r2SCAN meta-GGA run on YSc2Sb3 in I4/mmm, (100) surface, 6.3 Å film (remark: doubtful) finished: density of states within about 0.2 eV of the Fermi level = 0.406 states/eV per atom
r2SCAN meta-GGA run on 1T-HfS2 in P-3m1, Ir substituting for Hf, 1 in 9 finished: net spin moment of the cell = 1 μB, largest spin moment on one atom = 0.342 μB
HSE06 hybrid DFT run on Co5Ir (10-10) in P-62m, 3.8 Å film (remark: doubtful: the run may have ended in a false, metastable or unconverged electronic or spin state) finished: work function = 4.05 eV
PET-OMAD-S (machine-learned potential) run on SnRh2Y (10-10) in P63/mmc, 3.8 Å film finished: surface energy = 1.74 J/m²